Task: estimate the PW6B95-D3(BJ)//ωB97X-D3(BJ) result for the gas-phase proton-transfer reaction In(CH3)2F + HF → In(CH3)F2 + CH4 (remark: the same calculation in ωB97M-V missed its lab check on activation energies).
Answer: activation enthalpy at 298 K (from separated reactants, singlet path) 30.8 kJ/mol

Q: What does ωB97M-V//ωB97X-D3(BJ) give for the gas-phase protolysis Ga(C2H5)2(NH2) + NH3 → Ga(C2H5)(NH2)2 + C2H6 (remark: this method missed its lab check on activation energies)?
A: The activation enthalpy at 298 K (from separated reactants, singlet path) is 89.9 kJ/mol.

Q: What does PW6B95-D3(BJ)//ωB97X-D3(BJ) give for the gas-phase ligand-exchange reaction ZrF4 + SiH(CH3)3 → ZrHF3 + SiF(CH3)3 (remark: not checked against measurements)?
A: The activation enthalpy at 298 K (from separated reactants, singlet path) is 73.6 kJ/mol.

Task: estimate the ωB97M-V//ωB97X-D3(BJ) result for the addition reaction MoOCl4 + H2S → Mo(OH)(SH)Cl4 in the gas phase (remark: not checked against measurements).
Answer: activation enthalpy at 298 K (from separated reactants, singlet path) 138.4 kJ/mol

Q: What does PW6B95-D3(BJ)//ωB97X-D3(BJ) give for the gas-phase proton-transfer reaction MoH3Cl + H2 → MoH4 + HCl (remark: the same calculation in ωB97M-V missed its lab check on activation energies; the saddle lies below the separated products)?
A: The activation enthalpy at 298 K (from separated reactants, triplet path) is 140.9 kJ/mol.

Task: estimate the r2SCAN-D4//ωB97X-D3(BJ) result for the gas-phase abstraction Si(CH3)3(N(CH3)2) + NH2 → Si(CH3)3(N(CH2)(CH3)) + NH3 (remark: the same calculation in ωB97M-V missed its lab check on activation energies).
Answer: activation enthalpy at 298 K (from separated reactants, doublet path) -18.4 kJ/mol

Q: What does r2SCAN-D4//ωB97X-D3(BJ) give for the insertion reaction SiCl(CH3)3 + GeH2 → CH3Si(CH3)2GeH2Cl in the gas phase (remark: the same calculation in ωB97M-V missed its lab check on activation energies)?
A: The activation enthalpy at 298 K (from separated reactants, singlet path) is -3.2 kJ/mol.

Q: What does r2SCAN-D4//ωB97X-D3(BJ) give for the gas-phase protolysis Ru(C2H5)Cp(CO)2 + CH3SH → Ru(CH3S)Cp(CO)2 + C2H6 (remark: the same calculation in ωB97M-V missed its lab check on activation energies)?
A: The activation enthalpy at 298 K (from separated reactants, singlet path) is 176.7 kJ/mol.

Q: What does ωB97M-V//ωB97X-D3(BJ) give for the gas-phase proton-transfer reaction BBr3 + CH3SH → BBr2SCH3 + HBr (remark: this method missed its lab check on activation energies)?
A: The activation enthalpy at 298 K (from separated reactants, singlet path) is 47.2 kJ/mol.

Q: What does ωB97M-V//ωB97X-D3(BJ) give for the gas-phase conversion of GeH4 to GeH3SiCl3 via silylation by SiHCl3 with release of H2 (remark: not checked against measurements)?
A: The activation enthalpy at 298 K (from separated reactants, singlet path) is 280.2 kJ/mol.

Q: What does CCSD(T)//ωB97X-D3(BJ) give for the gas-phase ligand-exchange reaction YCl3 + SiH2I2 → YCl2I + SiH2ClI (remark: not checked against measurements; its basis overbinds saddles with such heavy atoms, so the barrier is probably too low)?
A: The activation enthalpy at 298 K (from separated reactants, singlet path) is 7.9 kJ/mol.

Q: What does PBE0-D3(BJ)//ωB97X-D3(BJ) give for the gas-phase protolysis Pt(MeCp)(CH3)3 + (CH3)3CNH2 → Pt((CH3)3CNH)(MeCp)(CH3)2 + CH4 (remark: the same calculation in ωB97M-V missed its lab check on activation energies)?
A: The activation enthalpy at 298 K (from separated reactants, singlet path) is 172.3 kJ/mol.

Task: estimate the ωB97M-V//ωB97X-D3(BJ) result for the gas-phase protolysis MoCp2Cl2 + N2H4 → Mo(NH2NH)CpCl2 + CpH (remark: this method missed its lab check on activation energies; a far lower saddle may exist).
Answer: activation enthalpy at 298 K (from separated reactants, singlet path) 87.3 kJ/mol

Task: estimate the ωB97M-V//ωB97X-D3(BJ) result for the gas-phase silylation Ir(acac)3 + SiH4 → Ir(SiH3)(acac)2 + Hacac (Hacac: acetylacetone (enol), acac: acetylacetonate) (remark: not checked against measurements; part of the path wasn't followed, so the barrier may be higher).
Answer: activation enthalpy at 298 K (from separated reactants, singlet path) 86.4 kJ/mol

Task: estimate the ωB97M-V//ωB97X-D3(BJ) result for the gas-phase addition WO2Cl2 + H2S → WO(OH)(SH)Cl2 (remark: not checked against measurements).
Answer: activation enthalpy at 298 K (from separated reactants, singlet path) 70.0 kJ/mol

Task: estimate the CCSD(T)//ωB97X-D3(BJ) result for the gas-phase proton-transfer reaction RhCl3F3 + HCl → RhCl4F2 + HF (remark: the same calculation in ωB97M-V missed its lab check on activation energies; a large T1 diagnostic; a ground state's spin is unsure; a species has a lower, rearranged form; its basis overbinds saddles with such heavy atoms, so the barrier is probably too low).
Answer: activation enthalpy at 298 K (from separated reactants, quartet path) -13.6 kJ/mol

Task: estimate the PBE0-D3(BJ)//ωB97X-D3(BJ) result for the gas-phase ligand-exchange reaction MoOCl3 + SiH2Cl2 → MoH(O)Cl2 + SiHCl3 (remark: not checked against measurements).
Answer: activation enthalpy at 298 K (from separated reactants, doublet path) 34.5 kJ/mol

Q: What does PBE0-D3(BJ)//ωB97X-D3(BJ) give for the gas-phase proton-transfer reaction WOCl4 + HBr → WOBrCl3 + HCl (remark: the same calculation in ωB97M-V missed its lab check on activation energies)?
A: The activation enthalpy at 298 K (from separated reactants, singlet path) is 28.8 kJ/mol.

Task: estimate the ωB97M-V//ωB97X-D3(BJ) result for the gas-phase proton-transfer reaction SiCl(OH)3 + H2O → Si(OH)4 + HCl (remark: this method missed its lab check on activation energies; part of the path wasn't followed, so the barrier may be higher).
Answer: activation enthalpy at 298 K (from separated reactants, singlet path) 45.9 kJ/mol

Q: What does PBE0-D3(BJ)//ωB97X-D3(BJ) give for the gas-phase proton-transfer reaction In(CH3)Cl2 + HCl → InCl3 + CH4 (remark: the same calculation in ωB97M-V missed its lab check on activation energies)?
A: The activation enthalpy at 298 K (from separated reactants, singlet path) is 43.1 kJ/mol.

Task: estimate the r2SCAN-D4//ωB97X-D3(BJ) result for the gas-phase proton-transfer reaction SiCl3OH + H2O → SiCl2(OH)2 + HCl (remark: the same calculation in ωB97M-V missed its lab check on activation energies; part of the path wasn't followed, so the barrier may be higher).
Answer: activation enthalpy at 298 K (from separated reactants, singlet path) 56.7 kJ/mol

Q: What does PW6B95-D3(BJ)//ωB97X-D3(BJ) give for the gas-phase abstraction Zn(C2H5)2 + O → Zn(C2H4)(C2H5) + OH (remark: the same calculation in ωB97M-V missed its lab check on activation energies; the saddle lies below the separated products)?
A: The activation enthalpy at 298 K (from separated reactants, triplet path) is -106.6 kJ/mol.

Q: What does ωB97M-V//ωB97X-D3(BJ) give for the gas-phase reaction Hf(N(CH3)2)3Cp + SiH(NH2)3 → HfH(N(CH3)2)3 + Si(NH2)3(cyclo[CHCHCHCHCH]) (second reactant: a molecular model of a hydride on nitride; surface modeled: silicon nitride) (remark: not checked against measurements; the saddle lies below the separated products; another of the model's groups binds in the highest saddle, which may lie too low)?
A: The activation enthalpy at 298 K (from separated reactants, singlet path) is 125.4 kJ/mol.

Task: estimate the PBE0-D3(BJ)//ωB97X-D3(BJ) result for the gas-phase protolysis MoH(CH3O)Cp2 + CH3OH → Mo(CH3O)2Cp2 + H2 (remark: the same calculation in ωB97M-V missed its lab check on activation energies).
Answer: activation enthalpy at 298 K (from separated reactants, singlet path) 190.8 kJ/mol